Task: estimate the RPBE on r2SCAN+rVV10 geometries result for InSe monolayer, free-standing, with one top-side Se point vacancy and one Bi atom (remark: not checked against measurements; the path crosses beside the opening; may not be converged; from below, a trap on the path costs more to leave).
Answer: barrier to pass through the sheet from where it lands (from above) 2.89 eV and barrier to pass through the sheet from where it lands (from below) 1.08 eV

Q: What does HSE06 on r2SCAN geometries give for an In atom (bonded to 5 O; to 4 O without the defect; 3.75 Å from the defect) at an O vacancy holding one H (charge -1; as H on metal; the missing O was bonded to 1 In, 1 Ga and 1 Zn; nearest metals Zn at 1.6 Å, Ga at 2.1 Å, In at 2.7 Å, In at 3.6 Å and In at 3.7 Å) in InGaZnO4 (amorphous, low density, 5.24 g/cm³) (remark: such values missed their lab check, which had only other elements; a learned potential made the glass; metals trap two of the electrons, and in HSE06 such forms are almost never as stable as charge +1; includes a lasting rearrangement of the glass)?
A: The quadrupole coupling C_Q of ¹¹⁵In is -167 MHz.

Q: What does r2SCAN+rVV10//rev-vdW-DF2 give for Br atom transfer from adsorbed SiBr3CH3 to the Si-terminated NbSi2(10-12) surface, leaving SiBr2CH3* (remark: the same calculation in rev-vdW-DF2 missed its lab check; the surface itself rearranges)?
A: The activation barrier from the adsorbed reactant is 0.33 eV and the energy of the transition state relative to the gas-phase reactant is -0.17 eV.

Q: What does r2SCAN+rVV10 give for a 6-atom Mo cluster on α-cristobalite SiO2(101) with 4.9 single silanols per nm² (lowest form found, unreacted with the surface) (remark: this method missed its lab check; may include a change of the surface itself; rests on an intact structure that is metastable against reacting with the surface)?
A: The binding energy per atom against isolated adatoms (positive if bound) is 2.59 eV, the energy to detach one atom as an isolated adatom is 3.59 eV, the energy per atom relative to the bulk metal is 3.02 eV, the binding energy per atom against free atoms (positive if bound) is 2.97 eV, the energy to split into adsorbed clusters of 4 and 2 atoms is 4.17 eV and the energy to split into adsorbed clusters of 3 and 3 atoms is 6.14 eV.

Task: estimate the r2SCAN result for an O atom (bonded to 3 In and 1 Zn; 3.73 Å from the defect) at interstitial H (charge +1; as a hydroxyl; nearest metals Zn at 2.2 Å, In at 2.5 Å, In at 2.6 Å, In at 2.7 Å and In at 2.9 Å) in amorphous In-Ga-Zn-O (In:Ga:Zn = 10:1:1) (remark: such values missed their lab check; a learned potential made the glass; the sign means little, as η is near 1).
Answer: quadrupole coupling C_Q of ¹⁷O -1.37 MHz and field-gradient asymmetry η 0.93

Q: What does ωB97M-V/C-PCM//B3LYP-D4 give for the aqueous cleavage of the Si-Si bond of SiH(SiH3)2-SiH3 (a cluster model of silicon) by water (3 further explicit waters, in pure water, an alternative to the lowest path found, direct path with no adduct) (remark: this method missed its lab check)?
A: The Gibbs energy barrier at 25 °C (largest rise from the reactants or any minimum reached first) is 154.9 kJ/mol.

Q: What does optB88-vdW//rev-vdW-DF2 give for the reaction N2* → 2 N* on Si-terminated tetragonal WSi2(112) (remark: not checked against measurements)?
A: The reaction energy (each species adsorbed separately) is -1.85 eV.

Q: What does r2SCAN+rVV10 give for the band of the bend of GeH bonded to three Ge (2 modes per cell) at the reacting site before the step PH3(g) → PH2* + H* (at two bonded surface atoms (bare Ge and bare Ge)) on otherwise H-saturated Ge(110) surface (1.4 nm² cell)?
A: The harmonic wavenumber of the band's lowest mode is 566 cm-1 and the harmonic wavenumber of the band's highest mode is 580 cm-1.

Q: What does one-shot HSE06 on r2SCAN+rVV10 orbitals and geometries give for a self-standing TiO2(001) film of 6 cationic layers derived from the bulk brookite structure (indexed on a 9.2 × 5.4 × 5.1 Å cell, with 2 × (O replaced by NH) on each face per 50 Å² cell) (remark: not checked against measurements; sensitive to the arrangement of H; the k-mesh can miss a band edge)?
A: The ionisation energy (mean of both faces) is 7.44 eV.

Task: estimate the rev-vdW-DF2 result for AlH3(N(CH3)3) adsorbed on Al/Ni-terminated NiAl(110) precovered with 4.3 CO per nm² (0.94 nm² cell).
Answer: shortest bond from adsorbate Al to surface Ni 2.46 Å, shortest bond from adsorbate Al to surface Al 2.88 Å, shortest bond from adsorbate H to surface Ni 1.56 Å, Al-N bond length within the adsorbate 2.10 Å, C-N bond length within the adsorbate 1.49 Å and longest Al-H bond length within the adsorbate 1.78 Å

Q: What does transition-state theory on HSE06-D3(BJ)//r2SCAN+rVV10 give for the reaction C3H9Si* + H2O → C3H10OSi + H* at a full inhibitor layer of hexamethyldisilazane (bound by SiMe3(NHSiMe3) + H* → SiC3H9* + SiC3H11N; 2.5 per nm²) on amorphous HfO2 with 6.7 OH per nm² (1.19 nm² cell, gas at 10 Pa) (remark: r2SCAN+rVV10 missed its lab check on layers' densities and losses; one patch of a glass that a learned potential made; with estimated vibrations)?
A: The log10 of the net rate per site in s⁻¹, ignoring competing reactions (150 °C) is -14.3, the log10 of the net rate per site in s⁻¹, ignoring competing reactions (250 °C) is -11.5, the log10 of the net rate per site in s⁻¹, ignoring competing reactions (350 °C) is -9.6 and the log10 of the net rate per site in s⁻¹, ignoring competing reactions (450 °C) is -8.2.

Q: What does LDA give for V,N-codoped monoclinic Hf0.5Zr0.5O2 (P21/c) with V on 6.25% of cation sites and N on 3.12% of anion sites (stress-free, one quasi-random Hf15Zr15V2O62N2 cell) (remark: not checked against measurements)?
A: The energy relative to the polar Pca21 phase is -49.0 meV per formula unit.

Q: What does r2SCAN give for interstitial Y in amorphous Si4O5N2 (charge 0, mean over cells' lowest sites) (remark: a learned potential made the glass; an electronic state is unsure)?
A: The Bader charge of Y is 1.66 e and the net spin moment is 1 μB.

Task: estimate the RPBE//rev-vdW-DF2 result for CH3 on the (10-15) surface of ruthenium (remark: the same calculation in rev-vdW-DF2 missed its lab check).
Answer: adsorption energy (negative if bound) -2.11 eV and formation energy (against CH4(g) and H2(g)) 0.26 eV

Q: What does HSE06 give for F on N's site next to a vacancy of Ga in wurtzite GaN (P63mc) (charge +1, spin 1, about Cs symmetry, nucleus: F with 3 Ga at 2.08 to 2.11 Å, part of the defect, 3.6 Å from the atom with the most spin) (remark: the ground state is unsure; in a test radical the isotropic part was over 25% off the all-electron value)?
A: The principal ¹⁹F hyperfine value (smallest in size) is -3.34 MHz, the principal ¹⁹F hyperfine value (middle in size) is -5.72 MHz, the principal ¹⁹F hyperfine value (largest in size) is -7.59 MHz and the core-polarization part of the isotropic ¹⁹F hyperfine coupling is -0.53 MHz.

Task: estimate the RPBE result for a single Rh adatom at an A step (with a square microfacet), with Ag in every second site of its edge, of Rh(111) (remark: the adatom is metastable, as it's lower once it enters or rearranges the surface; the added element's arrangement is assumed).
Answer: energy at the step's foot relative to the terrace -0.822 eV